First-principles data

Compound	Space group	Theory	Remark	Result
cubic CeMgNi₄	F4̄3m	DFT-r2SCAN	-	interband ε_2 at 0.5 eV 94; interband ε_2 at 0.75 eV 55; interband ε_2 at 1 eV 49; interband ε_2 at 1.25 eV 43; interband ε_2 at 1.5 eV 42; interband ε_2 at 2 eV 26
Hf2FeCo2IrAl2	P-4m2	DFT-r2SCAN	-	N(E_F) 0.25 per eV per atom
hexagonal YCu₂	P6/mmm	DFT-r2SCAN	-	resistivity–mean free path product along the worst axis 14.8 ×10⁻¹⁶ Ω m²
cubic Tl₂YPuO₆	Fm3̄m	r2SCAN shifted to the HSE06 gap	-	α_dir(589 nm) 2.0 per μm; theoretical maximum power conversion efficiency of a 0.5 μm thick solar cell from direct absorption 20.8 %
rhombohedral BiFeIn₂O₆	R3	r2SCAN+U	-	m_e* in the ab plane 18 m₀; electron effective mass along the c axis 10 m₀
monoclinic RbLiScBr₅	C2/c	DFT-HSE06	-	calculated bandgap energy 4.3 eV
hexagonal ErZnIn	P6₃/mmc	DFT-r2SCAN	-	bare intraband plasma frequency ħω_p 4.30 eV; lowest principal unscreened plasma frequency 3.56 eV; lowest plasmon energy ħω_pl 13.01 eV; plasmonic quality factor −ε_1/ε_2 at 633 nm 0.20; solar absorptivity of the opaque material 44 %; fraction of daylight transmitted by a 10-nm-thick film 37 %
tetragonal HfPdAg	I4mm	DFT-r2SCAN	-	5d orbital population per Hf atom (occupied states) 3.0; centroid of the occupied Hf 5d PDOS (E_F = 0) -2.77 eV; 4d orbital population per Pd atom (occupied states) 9.2; centroid of the occupied Pd 4d PDOS (E_F = 0) -3.57 eV; 4d orbital population per Ag atom (occupied states) 9.7; centroid of the occupied Ag 4d PDOS (E_F = 0) -5.65 eV
tetragonal La₂Co₂Ga	P4/mbm	DFT-r2SCAN	-	average volume per atom 21 A^3/atom
monoclinic Cu₆Au₂Ge	P2/m	DFT-r2SCAN	-	reflectance at 450 nm 61 %; reflectance at 550 nm 69 %; reflectance at 633 nm 72 %; reflectance at 650 nm 73 %
monoclinic C₁₈H₁₅FO	Pc	r2SCAN+rVV10	-	average volume of carbon atoms by Bader partitioning 10.5 Å3; average volume of hydrogen atoms by Bader partitioning 6.4 Å3; average volume of oxygen atoms by Bader partitioning 13.8 Å3; average volume of fluorine atoms by Bader partitioning 14.5 Å3
tetragonal Ti₂Ni₉Sn	P4/mmm	DFT-r2SCAN	-	interband ε_2 at 0.5 eV 17; interband ε_2 at 0.75 eV 50; interband ε_2 at 1 eV 50; interband ε_2 at 1.25 eV 58; interband ε_2 at 1.5 eV 60; interband ε_2 at 2 eV 33
orthorhombic K₂BaCeS₄	Imma	r2SCAN+rVV10	-	splitting of the top two valence bands 0.08 eV
orthorhombic Ba₂CaSb₂	Ibam	r2SCAN+rVV10 shifted to the HSE06 gap	-	n(0) 2.81; optical permittivity ε_opt 7.89; n(589 nm) 3.46; birefringence in the long-wavelength limit 0.099; birefringence value (Δn) at λ = 589 nm 0.423; direct absorption edge (α = 1 μm⁻¹) 1.24 eV
tetragonal LaRhPdSnSb	P4/nmm	DFT-r2SCAN	-	Sb 5s projected DOS at the Fermi level (states/eV per Sb atom) 0.027; Sb 5p projected DOS at the Fermi level (states/eV per Sb atom) 0.39
orthorhombic Ba₂PdCuAl₄	Amm2	DFT-r2SCAN	metallic, and in good metals electrons carry most of the heat	ratio of bulk to shear moduli (K/G) 1.69; longitudinal wave speed c_L 4.43 km/s; shear-wave speed c_s 2.55 km/s; mean acoustic wave velocity 2.83 km/s; Debye temperature 291 K; minimum lattice thermal conductivity 0.63 W m-1 K-1